First-principles data

## Cs<sub>2</sub>SrP<sub>2</sub>O<sub>7</sub> (C2/c, No. 15)
DFT-r2SCAN results
energy above the convex hull: 0.0 meV atom⁻¹
cohesive energy E<sub>c</sub>: 5.21 eV per atom
D<sub>calc</sub>: 4.20 g cm⁻³

## Ag<sub>2</sub>ZnSnTe<sub>4</sub> (I-4, No. 82), hole carriers
r2SCAN with spin–orbit coupling results
remark: The undoped crystal's own electrons and holes change the coefficient by 10 μV/K or more up to 10¹⁹ per cm³ at 600 K and up to 10¹⁹ at 900 K, and the second set's often at heavier doping and lower temperature too. Those values, of which some even have their sign reversed, hang on the gap, and on giving electrons and holes the same relaxation time. r2SCAN usually makes a gap too narrow. HSE06 gives these bands a gap of 0.69 eV
absolute Seebeck coefficient S(T = 600 K) at doping level N = 1e+18 cm⁻³: 104 μV/K
absolute Seebeck coefficient S(T = 600 K) at doping level N = 1e+19 cm⁻³: 326 μV/K
absolute Seebeck coefficient S(T = 600 K) at doping level N = 1e+20 cm⁻³: 167 μV/K
absolute Seebeck coefficient S(T = 600 K) at doping level N = 1e+21 cm⁻³: 63 μV/K

## MgSn(PO<sub>4</sub>)<sub>2</sub> (C2/m, No. 12), calculated at 600 K
DFT-r2SCAN results
median mean free path of heat-carrying phonons: 11 nm
median v<sub>g</sub> (heat carriers): 3.5 km/s
median lifetime of the phonons responsible for heat conduction: 3.5 ps

## MnFeSiO<sub>4</sub> (Pnma, No. 62)
r2SCAN+U results
F<sub>vib</sub>(50 K): 75 meV atom⁻¹
F<sub>vib</sub>(100 K): 74 meV atom⁻¹
F<sub>vib</sub>(200 K): 66 meV atom⁻¹
F<sub>vib</sub>(298 K): 51 meV atom⁻¹
F<sub>vib</sub>(600 K): -30 meV atom⁻¹
F<sub>vib</sub>(1000 K): -192 meV atom⁻¹